Computed values

Cl on O's site in amorphous In-Ga-Zn oxide (In:Ga:Zn = 10:1:1), at an O site originally bonded to Ga at 1.84 Å, In at 2.04 Å, In at 2.14 Å by HSE06 (relaxed in HSE06) (remark: a learned potential made the glass; not checked against measurements; one site in one model; includes a lasting rearrangement of the glass) → Fermi level, counted upwards from the conduction band minimum, at which the ion takes two electrons and parts into a neutral O vacancy and a distant ion (charge +1) 0.35 eV
the reactant complex of the gas-phase oxidative addition Rh(Me-amd)(CO) + HBr → RhH(Me-amd)Br(CO), singlet; Me-amd: N,N'-dimethylacetamidinate by ωB97X-D3(BJ) → Br-H distance (bond that the reaction breaks) 1.43 Å, Br-H Mayer bond order (bond that the reaction breaks) 0.94, Rh-Br distance (bond that the reaction forms) 2.49 Å, Rh-Br Mayer bond order (bond that the reaction forms) 0.46, Rh-H distance (bond that the reaction forms) 3.09 Å, Rh-H Mayer bond order (bond that the reaction forms) 0.00
monoclinic hafnium oxide [P21/c], Mg_Hf-Sc_Hf complex, charge 0, spin 1/2, about C1 symmetry, nucleus: Mg with 7 O at 2.00 to 2.44 Å, part of the defect, 2.44 Å from the atom with the most spin by HSE06 (remark: the sign means little, as η is near 1) → quadrupole coupling eQVzz/h of ²⁵Mg 3.83 MHz, field-gradient asymmetry η 1
gaseous LaEt2(NH2), name: amidodiethyllanthanum by binary-encounter-Bethe (BEB) theory on Hartree-Fock orbitals with an ωB97M-V threshold (remark: not checked against measurements) → electron-impact ionization rate coefficient (Maxwellian electrons, kT = 2 eV) 1.2e-15 m³/s, electron-impact ionization rate coefficient (Maxwellian electrons, kT = 3 eV) 7.1e-15 m³/s, electron-impact ionization rate coefficient (Maxwellian electrons, kT = 5 eV) 3.6e-14 m³/s, electron-impact ionization rate coefficient (Maxwellian electrons, kT = 10 eV) 1.6e-13 m³/s
pristine Ti(0001) surface, reaction ZnEt2 → ZnEt* + Et* (dissociative adsorption), surface cell area 1.19 nm² by transition-state theory on rev-vdW-DF2//r2SCAN+rVV10 (remark: r2SCAN+rVV10 missed its lab check on barriers; its electronic state is in doubt; may bind too weakly, as it quenches the slab's magnetism in r2SCAN+rVV10; r2SCAN+rVV10's magnetism here may be an artefact) → log10 of the rate constant of crossing the barrier in s⁻¹ (from the adsorbed state, 100 °C) 6.4, log10 of the rate constant of crossing the barrier in s⁻¹ (from the adsorbed state, 200 °C) 8.0, log10 of the rate constant of crossing the barrier in s⁻¹ (from the adsorbed state, 300 °C) 9.1, log10 of the rate constant of crossing the barrier in s⁻¹ (from the adsorbed state, 400 °C) 9.8
amorphous Ga-Zn oxide (Ga:Zn = 1:1), O atom (bonded to 1 Ga and 2 Zn; 3.24 Å from the defect) at an O vacancy holding two H (charge +2; as one H on metal and a hydroxyl; the missing O was bonded to 2 Ga and 1 Zn; nearest metals Zn at 1.7 Å, Ga at 1.8 Å, Ga at 3.0 Å, Ga at 3.1 Å and Ga at 3.6 Å) by HSE06 on r2SCAN geometries (remark: such values missed their lab check; a learned potential made the glass; includes a lasting rearrangement of the glass) → quadrupole coupling C_Q of ¹⁷O -3.65 MHz
slab model of the orthorhombic Pca21 Hf0.5Zr0.5O2 (001) surface (free-standing, 6 cation layers), polarization along c, alternating Hf and Zr planes, 1×2 surface cell, 2 × (OH⁻ on +P, H⁺ on −P), 2 Dy on Hf sites and 1 O vacancy per 53 Å² cell, dopants in the surface cation layer on the −P side by PBEsol on r2SCAN+rVV10 geometries (remark: not checked against measurements; includes a lasting rearrangement of the host; sensitive to the arrangement of H) → change on doping in the vacuum-level step (polarization's positive face minus polarization's negative face) -0.75 eV
NH* dissociation to H* and N* on the Al-terminated NiAl(100) surface by rev-vdW-DF2 (remark: not checked against measurements) → reaction energy (each species adsorbed separately) -0.27 eV
a-In–Ga–Zn–O with cation ratio In:Ga:Zn = 3:2:1, metal with a share of the trapped electrons at an O vacancy holding one H (charge -1; with two electrons trapped on metals) by LAK on r2SCAN geometries (remark: such values missed their lab check, which had only other elements; a learned potential made the glass; most sites may ionize in a larger cell; some sites include a lasting rearrangement of the glass; most sites are probably less stable than at charge +1) → size of the quadrupole coupling C_Q of ¹¹⁵In (mean over the 3 sites where it's bonded to 4 O and 1 H) 289 MHz, size of the quadrupole coupling C_Q of ¹¹⁵In (mean over the 10 sites where it's bonded to 5 O) 174 MHz
4H-SiC [P63mc], B on Si's site next to F on C's site, 4H polytype, charge +1, spin 1/2, on the hexagonal site of Si and the quasi-cubic site of C, about C1 symmetry, nucleus: C with 4 Si at 1.88 to 1.89 Å, 4.59 Å from the atom with the most spin by PBEsol on HSE06 geometries (remark: this charge is never the stable one) → isotropic ¹³C hyperfine coupling a 17.6 MHz, axial ¹³C hyperfine coupling b (A∥ = a + 2b) 1.29 MHz, net spin on the atom (in its Voronoi cell) 0.015 electrons
bare wurtzite ZnO(10-10), ordered monolayer of the thiol C12H10S (R-SH → RS* + H*, R = biphenyl-4-yl, H* on a surface anion) by BEEF-vdW on rev-vdW-DF2 geometries (remark: not checked against measurements; a small difference, which magnifies errors) → reaction energy per added molecule (on going from 2.39 to 2.98 per nm², negative if favourable) -3.3 eV, reaction energy per added molecule (on going from 2.98 to 3.98 per nm², negative if favourable) -1.6 eV
amorphous SiO2 with 4.1 OH per nm², band of the N-C stretch of CH2 bonded to C and N (mixed with the N-C stretch of CH3 bonded to N; the higher in wavenumber of 2 such; one mode per cell) at the reacting site before the step (O)2Hf(NEtMe)2* + H2O → (O)2Hf(NEtMe)(OH)* + HNEtMe (earlier: Hf(NEtMe)4 binds at O-H and loses NEtMe as HNEtMe, then the grafted group loses NEtMe as HNEtMe to another O-H), 1.5 nm² cell by r2SCAN+rVV10 (remark: not checked against measurements; one small patch, and a learned potential made the glass) → infrared intensity (per cell, field normal to the surface) 0.6 km/mol